O_1 on Ag(111); transition-state theory on PBEsol with r²SCAN+rVV10's prefactor (remark: the same calculation in r2SCAN+rVV10 missed its lab check on barriers); rate per path of hopping in the easiest direction (25 °C): 1.1e+07 s⁻¹; rate per path of hopping in the easiest direction (100 °C): 1.6e+08 s⁻¹; rate per path of hopping in the easiest direction (250 °C): 3.6e+09 s⁻¹; rate per path of hopping in the easiest direction (400 °C): 2e+10 s⁻¹
F on O's site in amorphous InGaZnO4 of low density (4.75 g/cm³), at an O site originally bonded to Ga at 1.86 Å, Zn at 1.96 Å, Zn at 2.00 Å, Zn at 2.07 Å, Fermi level at the conduction band minimum, against ½F2 and ½O2; HSE06 hybrid DFT (remark: a learned potential made the glass; not checked against measurements; one site in one model); formation energy (charge +1): -0.20 eV; formation energy (charge -1): 0.62 eV